{"formula": "rocksalt GeSe", "xc": "PBE+D2", "remark": "doubtful: it includes the strain energy of another functional's geometry", "ΔHf [eV atom⁻¹]": -0.24, "lab value": "GeSe (Pnma): formation enthalpy -50.3 kJ/mol (298.15 K)"}
{"formula": "low-temperature 4H-MnSrO₃", "xc": "PBE+U", "ΔHf [eV atom⁻¹]": -2.51}
{"formula": "InSbSeTe₂", "case": "sheet", "xc": "PBE+D3(BJ)", "remark": "doubtful: it includes the strain energy of another functional's geometry", "ΔHf [eV atom⁻¹]": -0.15}
{"formula": "In₂LuScO₆", "sg": "I4̄2m, tetragonal", "xc": "DFT (PBEsol)", "ΔHf [eV atom⁻¹]": -2.15}